- Al(CH3)2BrCl on the Al-terminated (110) surface of Al3Ta: rev-vdW-DF2 minimum adsorbate–surface Br–Al distance 2.60 angstrom, minimum adsorbate–surface Cl–Al distance 2.42 angstrom, intra-adsorbate Al–Br bond length 2.49 angstrom, longest Al–C bond in the adsorbed species 1.96 angstrom, intra-adsorbate Al–Cl bond length 2.32 angstrom
- adsorbed Br2 on clean NiAl(110), coverage 1.08 per nm², reacted: split into 2 × Br (on Al and Ni), 1 Br-Br bond opened: rev-vdW-DF2 shortest Br-Al bond length between adsorbate and surface 2.53 angstrom
- atomic Br adsorbed on Al-terminated Al3Ti(110): rev-vdW-DF2 minimum adsorbate–surface Br–Al distance 2.56 angstrom